monoclinic ScAg<sub>2</sub>BiS<sub>4</sub> (P2/m) by PBEsol (remark: doubtful) → electron effective mass m* 0.23 m0
triclinic C<sub>14</sub>H<sub>12</sub>F<sub>12</sub>I<sub>2</sub>N<sub>2</sub> (P-1) by rVV10 (remark: doubtful) → electron effective mass m* 6.48 m0